Calculated properties

We ran ωB97M-V/SMD//B3LYP-D4 with no outer waters on the aqueous equilibrium [Ge(OH)6]²⁻ + HF ⇌ [GeF(OH)5]²⁻ + H2O (remark: not checked against measurements, and ωB97M-V/SMD's mean absolute error on binding constants is 8.1 log units) and found that its logarithmic equilibrium constant log K at 25 °C is 11.5 and its ΔrG⦵(25 °C) is -65.7 kJ mol⁻¹.
When the aqueous equilibrium [Hf(OH)2(H2O)6]²⁺ + C2H5NO2 ⇌ [Hf(C2H5NO2)(OH)2(H2O)3]²⁺ + 3 H2O (ligand, in any protonation state: glycinate) is calculated with r2SCAN-D4/SMD//B3LYP-D4 with no outer waters (remark: not checked against measurements, and ωB97M-V/SMD's mean absolute error on binding constants is 8.1 log units), the logarithmic equilibrium constant log K at 25 °C is 7.5.
We ran PBE0-D3(BJ)/SMD//B3LYP-D4 with no outer waters on the formation of [Sb(C4H4O6)(OH)(H2O)] and H2O from [Sb(OH)3] and C4H6O6 in aqueous solution (ligand, in any protonation state: L-tartrate) (remark: not checked against measurements, and ωB97M-V/SMD's mean absolute error on binding constants is 8.1 log units) and found that its logarithmic equilibrium constant log K at 25 °C is 2.7.
We ran DLPNO-CCSD(T)/CBS//B3LYP-D4 plus ωB97M-V/SMD solvation with no outer waters on the aqueous equilibrium [Si(C2H4NO2)(OH)3] + C2H5NO2 ⇌ [Si(C2H4NO2)2(OH)2] + H2O (ligand, in any protonation state: glycinate) (remark: not checked against measurements, and ωB97M-V/SMD's mean absolute error on binding constants is 8.1 log units) and found that its logarithmic equilibrium constant log K at 25 °C is 1.2.
When the proton-assisted ligand exchange of aqueous [PtCl(OH)3(H2O)2] with Cl⁻ ([PtCl(OH)3(H2O)2] + Cl⁻ + H⁺ ⇌ [PtCl2(OH)2(H2O)2] + H2O) is calculated with r2SCAN-D4/SMD//B3LYP-D4 with 12 explicit outer waters (remark: not checked against measurements, and ωB97M-V/SMD's mean absolute error on binding constants is 1.8 log units), the logarithmic equilibrium constant log K at 25 °C is 0.6.
We ran r2SCAN-D4/SMD//B3LYP-D4 with 12 explicit outer waters on the reaction [MoO4]²⁻ + C3H4O4 ⇌ [MoO3(C3H2O4)(H2O)]²⁻ in aqueous solution (ligand, in any protonation state: malonate) (remark: not checked against measurements, and ωB97M-V/SMD's mean absolute error on binding constants is 1.8 log units) and found that its logarithmic equilibrium constant log K at 25 °C is 4.1.
When the reaction [TiOF4]²⁻ + HF ⇌ [TiF5(OH)]²⁻ in aqueous solution is calculated with LC-ωPBE-D3(BJ)/SMD//B3LYP-D4 with no outer waters (remark: not checked against measurements, and ωB97M-V/SMD's mean absolute error on binding constants is 8.1 log units), the logarithmic equilibrium constant log K at 25 °C is 7.9.
We ran r2SCAN-D4/SMD//B3LYP-D4 with 12 explicit outer waters on [Ti(OH)4(H2O)2](aq) + C4H4O4 ⇌ [TiO(C4H2O4)(H2O)3](aq) + 2 H2O (ligand, in any protonation state: maleate) (remark: not checked against measurements, and ωB97M-V/SMD's mean absolute error on binding constants is 1.8 log units) and found that its logarithmic equilibrium constant log K at 25 °C is 3.9.
When ligand substitution in aqueous medium ([TaO(OH)3(H2O)2] + H⁺ + NO3⁻ ⇄ [Ta(NO3)(OH)4(H2O)] + H2O) (ligand, in any protonation state: nitrate) is calculated with ωB97M-V/SMD//B3LYP-D4 with no outer waters and a literature proton hydration energy (remark: not checked against measurements, and ωB97M-V/SMD's mean absolute error on binding constants is 8.1 log units), the logarithmic equilibrium constant log K at 25 °C is 2.0 and the ΔrG⦵(25 °C) is -11.5 kJ mol⁻¹.
We ran ωB97M-V/SMD//B3LYP-D4 with 12 explicit outer waters on the aqueous equilibrium [Zr(OH)4(H2O)2] + CH4N2O ⇌ [Zr(CH4N2O)(OH)4(H2O)] + H2O (ligand, in any protonation state: urea) (remark: not checked against measurements, and ωB97M-V/SMD's mean absolute error on binding constants is 1.8 log units) and found that its logarithmic equilibrium constant log K at 25 °C is 1.1 and its ΔrG⦵(25 °C) is -6.1 kJ mol⁻¹.
When the reaction [TeOF3(OH)2]⁻ + HF ⇌ [TeOF4(OH)]⁻ + H2O in aqueous solution is calculated with ωB97M-V/C-PCM//B3LYP-D4 with no outer waters (remark: not checked against measurements, and ωB97M-V/SMD's mean absolute error on binding constants is 8.1 log units), the logarithmic equilibrium constant log K at 25 °C is 3.2.
We ran PBE0-D3(BJ)/SMD//B3LYP-D4 with no outer waters and a literature proton hydration energy on the proton-assisted ligand exchange of aqueous [WOCl(OH)2(H2O)2] with Cl⁻ ([WOCl(OH)2(H2O)2] + Cl⁻ + H⁺ ⇌ [WOCl2(OH)(H2O)2] + H2O) (remark: not checked against measurements, and ωB97M-V/SMD's mean absolute error on binding constants is 8.1 log units) and found that its logarithmic equilibrium constant log K at 25 °C is 8.1.
When the aqueous equilibrium [Hf(OH)4(H2O)2] + HCO3⁻ + H⁺ ⇌ [Hf(CO3)(OH)2(H2O)3] + H2O (ligand, in any protonation state: carbonate) is calculated with r2SCAN-D4/SMD//B3LYP-D4 with no outer waters and a literature proton hydration energy (remark: not checked against measurements, and ωB97M-V/SMD's mean absolute error on binding constants is 8.1 log units), the logarithmic equilibrium constant log K at 25 °C is 11.0.
When the aqueous equilibrium [Si(C6H4O2)(OH)3]⁻ + C6H6O2 ⇌ [Si(C6H4O2)2(OH)]⁻ + 2 H2O (ligand, in any protonation state: catecholate) is calculated with ωB97M-V/C-PCM//B3LYP-D4 with no outer waters (remark: not checked against measurements, and ωB97M-V/SMD's mean absolute error on binding constants is 8.1 log units), the logarithmic equilibrium constant log K at 25 °C is 5.4.
We ran r2SCAN-D4/SMD//B3LYP-D4 with no outer waters on the reaction [SbF2(OH)2]⁻ + HF ⇌ [SbF3(OH)]⁻ + H2O in aqueous solution (remark: not checked against measurements, and ωB97M-V/SMD's mean absolute error on binding constants is 8.1 log units) and found that its logarithmic equilibrium constant log K at 25 °C is 7.6.
We ran ωB97M-V/SMD//B3LYP-D4 with 12 explicit outer waters plus a DLPNO-CCSD(T) correction found without them on the formation of [Zr(C2H2O3)(OH)2(H2O)3] and H2O from [Zr(OH)4(H2O)2] and C2H4O3 in aqueous solution (ligand, in any protonation state: glycolate) (remark: not checked against measurements, and ωB97M-V/SMD's mean absolute error on binding constants is 1.8 log units) and found that its logarithmic equilibrium constant log K at 25 °C is 10.9.
When [TaO(OH)3(H2O)2](aq) + C2H5NO2 ⇌ [TaO(C2H4NO2)(OH)2(H2O)](aq) + 2 H2O (ligand, in any protonation state: glycinate) is calculated with PBE0-D3(BJ)/SMD//B3LYP-D4 with no outer waters (remark: not checked against measurements, and ωB97M-V/SMD's mean absolute error on binding constants is 8.1 log units), the logarithmic equilibrium constant log K at 25 °C is 6.7.
When the reaction [SiO(OH)3]⁻ + C3H4O4 ⇌ [Si(C3H2O4)(OH)3]⁻ + H2O in aqueous solution (ligand, in any protonation state: malonate) is calculated with ωB97M-V/SMD//B3LYP-D4 with 12 explicit outer waters (remark: not checked against measurements, and ωB97M-V/SMD's mean absolute error on binding constants is 1.8 log units), the logarithmic equilibrium constant log K at 25 °C is 2.6 and the ΔrG⦵(25 °C) is -15.0 kJ mol⁻¹.
When the aqueous equilibrium [As(OH)3] + Cl⁻ + H⁺ ⇌ [AsCl(OH)2] + H2O is calculated with PBE0-D3(BJ)/SMD//B3LYP-D4 with no outer waters and a literature proton hydration energy (remark: not checked against measurements, and ωB97M-V/SMD's mean absolute error on binding constants is 8.1 log units), the logarithmic equilibrium constant log K at 25 °C is 5.5.
When the formation of [Ta(HPO4)(OH)3(H2O)2] and H2O from [TaO(OH)3(H2O)2] and H3PO4 in aqueous solution (ligand, in any protonation state: phosphate) is calculated with DLPNO-CCSD(T)/CBS//B3LYP-D4 plus ωB97M-V/SMD solvation with no outer waters (remark: not checked against measurements, and ωB97M-V/SMD's mean absolute error on binding constants is 8.1 log units), the logarithmic equilibrium constant log K at 25 °C is 3.8.
We ran r2SCAN-D4/SMD//B3LYP-D4 with no outer waters on the aqueous equilibrium [MoOF5(OH)]²⁻ + HF ⇌ [MoOF6]²⁻ + H2O (remark: not checked against measurements, and ωB97M-V/SMD's mean absolute error on binding constants is 8.1 log units) and found that its logarithmic equilibrium constant log K at 25 °C is 6.8.
When the reaction [VOF4(H2O)]⁻ + HF ⇌ [VF5(OH)]⁻ + H2O in aqueous solution is calculated with DLPNO-CCSD(T)/CBS//B3LYP-D4 plus ωB97M-V/SMD solvation with no outer waters (remark: not checked against measurements, and ωB97M-V/SMD's mean absolute error on binding constants is 8.1 log units; a large T1 diagnostic), the logarithmic equilibrium constant log K at 25 °C is -26.4.
When the reaction [MoO2(O2)2]²⁻ + H2O2 ⇌ [MoO(O2)3]²⁻ + H2O in aqueous solution (ligand, in any protonation state: peroxide) is calculated with PBE0-D3(BJ)/SMD//B3LYP-D4 with no outer waters (remark: not checked against measurements, and ωB97M-V/SMD's mean absolute error on binding constants is 8.1 log units), the logarithmic equilibrium constant log K at 25 °C is 1.2.
When the formation of [B(C6H5O2)(OH)2] and H2O from [B(OH)3] and C6H6O2 in aqueous solution (ligand, in any protonation state: catecholate) is calculated with r2SCAN-D4/SMD//B3LYP-D4 with 12 explicit outer waters (remark: not checked against measurements, and ωB97M-V/SMD's mean absolute error on binding constants is 1.8 log units), the logarithmic equilibrium constant log K at 25 °C is -2.5.